Computed values

Crystal; Space group; System; Method; Largest shift of a host atom [Å]
scandium zirconium gallium nitride (Sc2ZrGaN); No. 123; neutral scandium self-interstitial (Sc(i)), 40-atom cell; r²SCAN; 1.084
LaGa3Al; I4mm; neutral Al interstitial, 25-atom cell; r²SCAN; 0.559
sodium strontium rhodium fluoride (NaSrRhF6); No. 149; neutral oxygen interstitial defect (O(i)), 27-atom cell; HSE; 1.441
cobalt nickel indium antimonide (CoNiInSb); No. 51; neutral boron interstitial defect (B(i)), 32-atom cell; GGA-PBEsol; 0.560